Computed values

WC predicts that a substitutional Se impurity at the Te site (SeTe) in Hf₃Te [P1] (1/8 substitution) (remark: doubtful: it includes the strain energy of another functional's geometry) has a ΔE_sub of -0.83 eV.